Calculated properties

* SrMo2O4 (space group P-1): r²SCAN+rVV10 volume 12.8 Å3/atom
* AuGeNbO5 (space group P3): DFT-r2SCAN volume 11.9 Å3/atom
* Pt2SnSe2 (space group P63/mmc), no spin: r²SCAN+rVV10 volume 20.3 Å3/atom
* GaRhO2(SeO3) (space group P212121), no spin: r²SCAN+U+rVV10 volume 11.0 Å3/atom
* KV3Si6O17 (space group Cc): r²SCAN+U+rVV10 volume 16.1 Å3/atom
* InTiN2 (space group P4/nmm): DFT-r2SCAN volume 13.3 Å3/atom
* PrH3 (praseodymium(III) hydride) (space group C2/m): DFT-PBEsol volume 10.1 Å3/atom
* Sn2VO5 (space group C2/c): r²SCAN+U+rVV10 volume 12.4 Å3/atom
* Mg3Hf5B8 (space group P-6m2): DFT-r2SCAN volume 13.0 Å3/atom
* Cr4InGaC2 (space group P-6m2): DFT-r2SCAN volume 12.7 Å3/atom
* MgNi7Co2O8(BO3)2 (space group P2/m): DFT-HSE06 volume 9.3 Å3/atom
* L21 Ti2MnAl: DFT-r2SCAN volume 14.6 Å3/atom